{"formula": "NH2/NH-bearing β-Si3N4(0001) (6.0 and 6.0 per nm² respectively) after 4.0 exchanges per nm² of NH2 for F", "case": "one impact of a neutral 50 eV Ar atom, at normal incidence, lateral offsets 1.43 Å from F (0.2 Å down from the top) and 1.64 Å from H (0.8 Å down from the top), surface at 0 K", "xc": "r2SCAN molecular dynamics", "remark": "one trajectory, not a mean", "maximum recoil energy of any N target atom [eV]": 8.92, "maximum recoil energy of any H target atom [eV]": 1.83, "maximum recoil energy of any F target atom [eV]": 6.05}